DFT results

[rev-vdW-DF2] reaction of adsorbed NH3 with adsorbed Br to form adsorbed NH2 and adsorbed HBr on the Si-terminated (10-12) facet of TaSi2 (remark: not checked against measurements): reaction energy with each species adsorbed separately = 0.86 eV
[RPBE//rev-vdW-DF2] elementary step CNH2* + * → NH2* + C* on Ru(0001): activation energy (Ea) relative to the adsorbed reactant state = 1.38 eV
[non-spin-polarized r2SCAN+rVV10//rev-vdW-DF2 in VASP] reaction CH2NH2* → CH2* + NH2* on θ-CuAl2(001) (remark: the same calculation in rev-vdW-DF2 missed its lab check; these minima needn't be the lowest): activation barrier of the forward step, referenced to the local minimum just before the saddle point = 1.264 eV, reverse activation barrier from the local minimum immediately after the transition state = 2.386 eV
[HSE06] HfO2 (polar orthorhombic, No. 29) doped with Al on 6.25% of cation sites and F on 3.12% of anion sites, cell and ions relaxed to zero stress, single Hf30Al2O62F2 SQS cell, single-domain state, 1 along the long axis, 3 along P measured from the fluorite phase (remark: not checked against measurements): 33 component of the piezoelectric stress tensor e = -1.46 C m⁻², 31 component of the piezoelectric stress tensor e = -2.52 C m⁻², 32 component of the piezoelectric stress tensor e = -1.48 C m⁻², 15 component of the piezoelectric stress tensor e = -0.63 C m⁻², 24 component of the piezoelectric stress tensor e = 0.57 C m⁻²
[HSE06 on r2SCAN geometries] an extra Zn atom in hydrogenated amorphous silicon carbonitride (SiCN:H) with 39% H, charge 0, mean over cells (remark: not checked against measurements; the glass is a bond-switching model): activation barrier for moving 10 Å from the ground-state site = 2.21 eV
[r²SCAN] 4H-silicon carbide, H-C pair (H_i–C_i), lowest-energy configuration for each charge state (remark: not checked against measurements): (+1/0) thermodynamic transition level above the valence band edge = 0.89 eV, pressure dependence of the (+1/0) level above EV, d(ET − EV)/dP = 6 meV/GPa, pressure coefficient of the energy separation from the (+1/0) level up to the CBM = -4 meV/GPa
[r2SCAN ΔSCF on r2SCAN+rVV10 geometries] amorphous Al2O3 with 7.2 OH per nm², Hf atom (bonded to 4 I, and to 3 O of the surface) of intact adsorbed HfI4, coverage 0.90 per nm² (remark: its lab check passed, but had no case like this; one small patch, and a learned potential made the glass; the surface is metastable, as it has a lower form; its calibration, in a metal, may not carry over; a bond of the surface opens; less sure for a transition metal in a compound): Hf 4f7/2 core-level binding energy (CLBE, from the surface's pre-adsorption vacuum level, aligned to one measured peak) = 21.80 eV
[HSE06-D3(BJ)//r2SCAN+rVV10] Ge(001) 2×1 surface without co-adsorbates, reaction SiH2CH3* → SiH2* + CH3* (decomposition of an adsorbed fragment; the group's CH3 moves to a surface Ge atom that is two bonds from its site, and its Si atom bonds to a surface Ge atom that is two bonds from its site) at the two atoms of one dimer (Ge-SiH2CH3 and Ge-H), 2.56 nm² surface cell (remark: not checked against measurements; a state with two lone dangling bonds may have a lower, spin-polarized form): energy change of the reaction = 0.35 eV
[r2SCAN with semicore states] amorphous oxide of Ga and Zn in the atomic ratio 1:1, Ga atom (bonded to 4 O at 1.81 to 1.91 Å), pristine structure from quench run 1 (remark: such values missed their lab check; a learned potential made the glass): ⁷¹Ga NMR quadrupolar coupling parameter C_Q = 21.4 MHz
[r2SCAN+rVV10] polar orthorhombic (Pca21) Hf0.5Zr0.5O2 with Al on 12.5% of the cation sites and compensating vacancies on 3.12% of the O sites, stress-free, one quasi-random Hf14Zr14Al4O62 cell (remark: the polar phase is strongly distorted; a more distorted form of the stress-free polar phase is lower): average QTAIM atomic charge of Al = 2.59 e, average QTAIM atomic charge of Hf = 2.72 e, average QTAIM atomic charge of Zr = 2.68 e, average QTAIM atomic charge of O = -1.39 e
[r2SCAN+rVV10] SrTiO3 perovskite with 2 H_i and 1 V_Sr per 8 f.u., Pm-symmetry configuration, lowest in energy of those found, stress σ = 0, pseudocubic directions with c ≥ b ≥ a (remark: this method missed its lab check; the cell is polar, so this may be a frozen ferroelectric's response; omits the quantum motion that keeps real SrTiO3 non-polar): soft TO mode frequency for E ∥ a = 77 cm^-1, ω_soft (E ∥ b) = 70 cm^-1, soft-mode wavenumber along c = 284 cm^-1, fractional soft-mode contribution to ε_ion along a = 0.11, soft-mode fraction of the ionic dielectric constant along b = 0.34, proportion of the ionic dielectric response along c arising from the soft phonon = 0.14
[r²SCAN] LaCoAl4 in #51, relaxed using the r2SCAN functional, b the shortest axis and a the longest: ballistic conductance per unit area across the (001) plane = 0.123 ×10¹⁵ S/m², ballistic conductance per unit area across the (100) plane = 0.119 ×10¹⁵ S/m², ballistic conductance per unit area across the (010) plane = 0.100 ×10¹⁵ S/m², ballistic conductance per unit area across the (110) plane = 0.110 ×10¹⁵ S/m², ballistic conductance per unit area across the (101) plane = 0.128 ×10¹⁵ S/m², ballistic conductance per unit area across the (011) plane = 0.111 ×10¹⁵ S/m²